When Pt at the Sr position in cubic perovskite SrTiO₃ is calculated with DD-RSH-CAM (remark: spin-orbit coupling matters here, and is left out; less sure for a partly filled d or f shell), the charge-state transition level (2+/0) referenced to the VBM is 1.75 eV and the charge-state transition level (2+/0) under the CBM is 2.51 eV.
We ran DFT-HSE06 on Sc at the B position in zinc-blende BP (remark: less sure for a partly filled d or f shell; a charge may not be stable) and found that its charge-state transition level (+/0) referenced to the VBM is 0.47 eV and its donor ionization energy (+/0) is 1.49 eV.
When Zr on Si's site next to interstitial H in alpha-quartz SiO2 (P3221) (in its lowest form at each charge) is calculated with DFT-r2SCAN (remark: not checked against measurements), the charge-state transition level (+/-) referenced to the VBM is 3.99 eV, the pressure coefficient of ε(+1/-1) − EV is 37 meV/GPa and the rate of change with pressure of EC − ET for the (+1/-1) level is 56 meV/GPa.
When I at the Sb position in GaAlSb₂ (#115) (an ordered alloy) is calculated with DFT-HSE06 (remark: spin-orbit coupling matters here, and is left out), the charge-state transition level (2+/0) referenced to the VBM is 0.90 eV and the charge-state transition level (2+/0) under the CBM is 0.19 eV.